Computed values

Q: What does r²SCAN give for Ge substituting for Si in Sc6SiS5 (C2/m) (1 in 4)?
A: The energy of substitution is -0.26 eV.

Q: What does r²SCAN give for a neutral tellurium antisite on the lead site (Te_Pb) (site 5 of 6) in Pb6Cd2SeTe7 (Pm) (32-atom supercell)?
A: The computed maximum bandgap in the neighbourhood of the Fermi energy is 0.628 eV and the computed occupied-unoccupied gap is 0.628 eV.

Q: What does r2SCAN+rVV10 give for the (100) surface of NaNiO2 (Pmmn) (7.0 Å film)?
A: The magnetic moment per atom is 0.44 Bohr magnetons per atom.

Q: What does r²SCAN give for SrPb2Te2Se (C2)?
A: The volume is 34.0 Å3/atom.